Within r2SCAN + SOC + Boltzmann transport with a constant mean free path, cubic LaH2 (r2SCAN lattice parameters and atomic positions) (remark: the same calculation in r2SCAN missed its lab check) is found to have an ordinary Hall coefficient R0 in the weak-field limit at 295 K (negative for electron-like carriers) of -0.142 ×10⁻¹⁰ m³/C.
Within HSE06 + Boltzmann transport with a constant relaxation time, Zr2Ni12P7 (space group P-6, No. 174) (r2SCAN lattice parameters and atomic positions) (remark: the same calculation in r2SCAN missed its lab check on Hall coefficients for a constant mean free path; the mean Hall coefficient's sign depends on the scattering that is assumed; so anisotropic that a polycrystal's value can lie far from the mean) is found to have an ordinary RH (B ∥ a, B → 0, 295 K) of 4.27 ×10⁻¹⁰ m³/C, a low-field ordinary Hall coeff. (295 K, B ∥ c, n-type negative) of -7.39 ×10⁻¹⁰ m³/C and an orientation-averaged normal Hall coefficient at 295 K (low field, negative for n-type conduction) of 0.382 ×10⁻¹⁰ m³/C.
K2Au3 (space group Immm) (r2SCAN structure, axes a < b < c) was studied in PBEsol + Boltzmann transport with a constant mean free path (remark: the same calculation in r2SCAN missed its lab check; a component's sign depends on the scattering that is assumed; so anisotropic that a polycrystal's value can lie far from the mean), where its ordinary RH (B ∥ a, B → 0, 295 K) equals -5.01 ×10⁻¹⁰ m³/C, its normal Hall coefficient at 295 K (low field along b, negative for n-type conduction) equals -6.05 ×10⁻¹⁰ m³/C, its low-field ordinary Hall coeff. (295 K, B ∥ c, n-type negative) equals 0.586 ×10⁻¹⁰ m³/C and its orientation-averaged normal Hall coefficient at 295 K (low field, negative for n-type conduction) equals -3.49 ×10⁻¹⁰ m³/C.
SrZnSi (space group P63/mmc, No. 194) (r2SCAN lattice parameters and atomic positions) was studied in r2SCAN + Boltzmann transport with a constant mean free path (remark: this method missed its lab check; the mean Hall coefficient's sign depends on the scattering that is assumed; may not be converged; the bands' parts of the mean Hall coefficient nearly cancel, so unequal scattering could change even its sign; so anisotropic that a polycrystal's value can lie far from the mean), where its ordinary RH (B ∥ a, B → 0, 295 K) equals -21.8 ×10⁻¹⁰ m³/C, its low-field ordinary Hall coeff. (295 K, B ∥ c, n-type negative) equals 3.74 ×10⁻¹⁰ m³/C and its orientation-averaged normal Hall coefficient at 295 K (low field, negative for n-type conduction) equals -13.3 ×10⁻¹⁰ m³/C.
Within r2SCAN + SOC + Boltzmann transport with a constant mean free path, Ni3Bi2Se2 (space group C2/m, No. 12) (r²SCAN geometry, cell setting with c < b < a) (remark: the same calculation in r2SCAN missed its lab check) is found to have an orientation-averaged normal Hall coefficient at 295 K (low field, negative for n-type conduction) of -0.349 ×10⁻¹⁰ m³/C.
Within HSE06 + Boltzmann transport with a constant mean free path, Sc2Pt (space group Pnma, No. 62) (after r2SCAN structural relaxation, unit cell with b < a < c) (remark: the same calculation in r2SCAN missed its lab check; so anisotropic that a polycrystal's value can lie far from the mean) is found to have an ordinary RH (B ∥ a, B → 0, 295 K) of -0.281 ×10⁻¹⁰ m³/C, a normal Hall coefficient at 295 K (low field along b, negative for n-type conduction) of 0.803 ×10⁻¹⁰ m³/C, a low-field ordinary Hall coeff. (295 K, B ∥ c, n-type negative) of 1.97 ×10⁻¹⁰ m³/C and an orientation-averaged normal Hall coefficient at 295 K (low field, negative for n-type conduction) of 0.829 ×10⁻¹⁰ m³/C.
Within PBEsol + Boltzmann transport with a constant mean free path, MoNi3 (space group Pmmn, No. 59) (r²SCAN geometry, a < c < b setting) (remark: the same calculation in r2SCAN missed its lab check; a component's sign depends on the scattering that is assumed; so anisotropic that a polycrystal's value can lie far from the mean) is found to have an ordinary RH (B ∥ a, B → 0, 295 K) of 0.555 ×10⁻¹⁰ m³/C, a normal Hall coefficient at 295 K (low field along b, negative for n-type conduction) of 1.85 ×10⁻¹⁰ m³/C, a low-field ordinary Hall coeff. (295 K, B ∥ c, n-type negative) of -0.140 ×10⁻¹⁰ m³/C and an orientation-averaged normal Hall coefficient at 295 K (low field, negative for n-type conduction) of 0.757 ×10⁻¹⁰ m³/C.
Within HSE06 + Boltzmann transport with a constant mean free path, alpha-RhBi2 (after r2SCAN structural relaxation, unit cell with b < a < c) (remark: the same calculation in r2SCAN missed its lab check; so anisotropic that a polycrystal's value can lie far from the mean) is found to have an orientation-averaged normal Hall coefficient at 295 K (low field, negative for n-type conduction) of -18.2 ×10⁻¹⁰ m³/C.